cubic Co3CuSi8 in Pm-3m (partner: SrTiO3(001)) was studied in r2SCAN+rVV10, where its work of adhesion to SrTiO3(001) by r2SCAN+rVV10 equals 2.59 J/m². Within r2SCAN+rVV10, Zr3In5Te2 in I4/mmm (partner: SrTiO3(001)) is found to have a work of adhesion to SrTiO3(001) by r2SCAN+rVV10 of 0.55 J/m² and a wetting ratio with SrTiO3(001) by r2SCAN+rVV10 of 0.45. Within r2SCAN+rVV10, Cu3Au-type Pt3In (partner: SrTiO3(001)) is found to have a work of adhesion to SrTiO3(001) by r2SCAN+rVV10 of 1.83 J/m².